Simulation summary

formula, case, theory, remark, result
"freestanding (110)-oriented HfO2 thin film 8 cation layers thick, cut from the ferroelectric orthorhombic Pca2_1 phase", "polar axis along c, each face with 1 extra O in peroxide form per 36 Å² surface cell", one-shot HSE06 on r2SCAN+rVV10 orbitals and geometries, not checked against measurements; the k-mesh can miss a band edge, "electron affinity Eea of the termination with the higher vacuum energy, using the bulk conduction band edge 3.04 eV; χ (bulk CBM, lower-E_vac side) 1.21 eV"
"freestanding (101)-oriented ZrO2 thin film 4 cation layers thick, cut from the ferroelectric orthorhombic Pca2_1 phase", "polarization along the c axis, (1×2) surface cell, 1 O²⁻ added to the positive side and 1 removed from the negative side per 74 Å²", HSE06 on r2SCAN+rVV10 geometries, not checked against measurements; it may have no barrier to the lower form; only metastable; the k-mesh can miss a band edge, "χ (bulk CBM, P⁺ surface) 2.04 eV; Eea relative to the bulk conduction-band edge (negatively polarised face) 2.10 eV"